Simulation summary

We ran r2SCAN+D3(BJ) on the neutral fluorine vacancy (V_F) in ZrP2O6F2 (P-3) (calculated in a cell of 33 atoms) and found that its average outward relaxation of the first-neighbor shell around the defect is -0.050 Å and its displacement d_max of the most displaced host atom is 0.050 Å.